Calculated properties

formula & system & functional & remark & segregation energy from its most stable form, which pushes one Co off its site into an interstice, in bulk CoSi2 (negative if bound) (most stable site) [eV] \\
\hline
interstitial B at the coincidence interface of Si-terminated CoSi2(111) with Ta-terminated WC-type TaN(0001) & one solute atom per 0.86 nm², matched at 7:12 surface cells, rotated by 10.9°, TaN strained by -2.2% and -2.2% & GGA-PBEsol & not checked against measurements; an idealized interface, with no sites tried inside the TaN; it's nearly two separate defects in one place & -1.01 \\